DFT results

Q: What does HSE06 give for a threefold-coordinated N with a dangling bond (bonded to three Ga) near Si3N4/GaN interfaces on polar GaN faces (1.0 Å into the GaN from interface 2, the N face, (000-1), of GaN against Si3N4, total charge +1, reaction: N-H + H on an anion → bare N + H2) (remark: one path at one site in one model; the bonds that change differ from those named; the end was held apart, and is no minimum; the H2 is bound to the site; the path dips below its start; a lower spin state wasn't relaxed; not checked against measurements)?
A: The ΔE = E_final − E_initial is 4.67 eV.

Q: What does HISS give for an O vacancy near the interface of nitrided SiO2 on Si(001) (0.2 Å into the amorphous SiO2 from interface 1, total charge 0, reaction: Si-Si + H2 → Si-H + H-Si) (remark: one path at one site in one model; an end point may not be fully relaxed; the path dips below its start; not checked against measurements)?
A: The ΔE = E_final − E_initial is -0.46 eV.

Task: estimate the HSE06 result for regular Zn–O bond near the interface between amorphous InGaZnO4 and amorphous SiO2 on top of it (0.6 Å into the amorphous SiO2 from interface 1, total charge 0, reaction: among the atoms of Zn-O + NH3, a step that breaks In-O, In-O, Zn-O, Zn-O, Zn-O, Si-N and N-H and forms In-O, Zn-N, Zn-O, Zn-N and O-H) (remark: one path at one site in one model; may include a change elsewhere in the stack; not checked against measurements).
Answer: ΔE = E_final − E_initial 2.43 eV

Task: estimate the RPBE result for a Si dangling bond (back-bonded to two Ge and one Si) near the HfO2/SiO2/Si0.75Ge0.25(001) interface with Si0.75Ge0.25 strained to Si (0.6 Å into the Si0.75Ge0.25 from interface 4, the lower (001) face of Si0.75Ge0.25 against SiO2, total charge 0, reaction: Si• + HF → Si-F + H) (remark: one path at one site in one model; the released atom ends up bonded, not free; not checked against measurements).
Answer: ΔE = E_final − E_initial -0.05 eV

Task: estimate the HISS result for a carbon dangling bond back-bonded to three silicon atoms near the interface of SiO2 on the polar basal faces of 4H-SiC (model #4) (0.8 Å into the 4H-SiC from interface 2, the C face, (000-1), of 4H-SiC against SiO2, total charge 0, reaction: C• + H2 → C-H + H) (remark: one path at one site in one model; the reactants have a lower arrangement; the products have a lower arrangement; the same calculation in HSE06 missed its lab check).
Answer: ΔE = E_final − E_initial -0.32 eV

Task: estimate the r2SCAN+rVV10 result for regular In–O bond near the interface between amorphous InGaZnO4 and amorphous Al2O3 on top of it (2.0 Å into the amorphous InGaZnO4 from interface 1, total charge 0, reaction: In-O + NH3 → In-NH2 + H-O) (remark: one path at one site in one model; the bonds that change differ from those named; an end point may not be fully relaxed; the path dips below its end; not checked against measurements).
Answer: ΔE = E_final − E_initial 0.38 eV

Q: What does RPBE give for an O vacancy near the interface of monoclinic HfO2(001) on amorphous SiO2 (2.5 Å into the monoclinic HfO2 from interface 1, total charge 0, reaction: among the atoms of the O vacancy + H2, a step that breaks Hf-H and forms Hf-H and Hf-H) (remark: one path at one site in one model; the start was held apart, and is no minimum; the path dips below its end; the products have a lower arrangement; not checked against measurements)?
A: The ΔE = E_final − E_initial is -0.82 eV.

Task: estimate the HISS result for O vacancy near the amorphous Al2O3/amorphous In3GaZn2O8 interface (0.6 Å into the amorphous In3GaZn2O8 from interface 2, total charge +2, reaction: H in the O vacancy + H on a nearby anion → the vacancy + H2) (remark: one path at one site in one model; the end is hardly a minimum; the reactants have a lower arrangement; not checked against measurements).
Answer: ΔE = E_final − E_initial 1.28 eV

Q: What does HISS give for near-interfacial oxygen vacancy in the Si4O5N2/Si(001) system (0.3 Å into the amorphous Si4O5N2 from interface 1, total charge +1, reaction: Si-H-Si → Si-Si + H on a nearby anion) (remark: one path at one site in one model; an end point may not be fully relaxed; the path dips below its start; the products have a lower arrangement; not checked against measurements)?
A: The ΔE = E_final − E_initial is 1.28 eV.

Task: estimate the LC-ωPBE result for a Si3≡C• dangling bond near the Al2O3/4H-SiC(0001) interface (1.0 Å into the 4H-SiC from interface 2, the C face, (000-1), of 4H-SiC against Al2O3, total charge 0, reaction: among the atoms of C• + H2, a step that breaks C-H and Al-H and forms C-H, Al-H and Al-H) (remark: one path at one site in one model; the dangling bond's spin starts on another atom; an end point may not be fully relaxed; the path dips below its start; the same calculation in HSE06 missed its lab check).
Answer: ΔE = E_final − E_initial -0.51 eV

Task: estimate the HSE06 result for an N dangling bond (backed by three Al) near the interface of Al2O3 on Al0.25Ga0.75N(0001) (1.1 Å into the Al0.25Ga0.75N from interface 2, the N face, (000-1), of Al0.25Ga0.75N against Al2O3, total charge +1, reaction: among the atoms of N-H + H on an anion, a step that breaks N-H, Al-O and O-H and forms N-H and O-H) (remark: one path at one site in one model; not checked against measurements).
Answer: ΔE = E_final − E_initial 0.93 eV

Task: estimate the r2SCAN result for a threefold-coordinated N with a dangling bond (bonded to three Ga) near SiO2/GaN interfaces on polar GaN faces (0.9 Å into the GaN from interface 2, the N face, (000-1), of GaN against SiO2, total charge 0, reaction: N• + H2 → N-H + H) (remark: one path at one site in one model; not checked against measurements).
Answer: ΔE = E_final − E_initial -0.35 eV